Calculated properties

| Compound | Symmetry | Case | Functional | Remark | Result |
|---|---|---|---|---|---|
| Ta2NbWC3 | R3m | - | vdW-DF-cx | doubtful: it includes the strain energy of another functional's geometry | E_form -0.5 eV atom⁻¹ |
| SrMg2Rh | Cmcm | Li(Mg), substituted fraction x = 1/16 | r²SCAN | - | DOS within ~0.4 eV of EF 0.476 states/eV per atom |
| Au4Ga3Sn3 | P3m1 | - | PBEsol | - | E_form -0.2 eV atom⁻¹ |
| Cs3MnH5 | I4/mcm | H(i)×, 36 atoms per supercell | r²SCAN | - | maximum displacement of a host atom from its unrelaxed position 0.617 Å |
| Cu2AlFeS4 | I-4 | - | r²SCAN | - | volume per atom 18 Å^3/atom |
| TaRh2Ni(100) slab | I4/mmm | 5.8 Å thick film | MACE-MPA-0 (machine-learned potential) | - | surface energy 2.3 J/m^2 |
| wolframite-type GaTaO4 | P2/c | Ca substituting for Ga, 1 in 4 | PBEsol | - | ΔE_sub -0.3 eV |
| β-CoSO4 | - | V(O)× (1-fold site), 48-site supercell, all Δμ = 0 relative to the elemental phases | r²SCAN | not the ground state | energy of formation 3.1 eV |
| KRhTe2(10-10) slab | P-3m1 | 14.1 Å thick film | PBEsol | - | calculated Eg (direct) 0.390 eV |
| ordered Zr0.8Ti0.2C(110) slab | I4/mmm | 9.2 Å thick film | HSE06 | - | DOS within ~0.2 eV of EF 0.095 states/eV per atom |
| ZrSnSe4 | Pmn21 | Nb(Zr), substituted fraction x = 1/4 | SG4 | doubtful: it includes the strain energy of another functional's geometry | ΔE_sub 1.3 eV |
| Ti5Ge3N | P63/mcm | S(N), substituted fraction x = 1/4 | HSE06 | doubtful: it includes the strain energy of another functional's geometry | ΔE_sub 0.9 eV |
| Cs2MgI4 | I4/mmm | - | r²SCAN | - | electron effective mass 0.47 m0 |
| RbSnCl3(100) slab | P21/m | 10.9 Å thick film | LDA | - | E_vac − E_CBM 3.0 eV |
| FeSeS(010) slab | P21/c | 5.5 Å thick film | HISS | doubtful: the k-points may have missed a band edge, or a crossing of bands | calculated E_gap 2.4 eV |
| Ti6RhCu | I4/mmm | - | r²SCAN+SOC | - | DOS within ~0.2 eV of EF 0.918 states/eV per atom |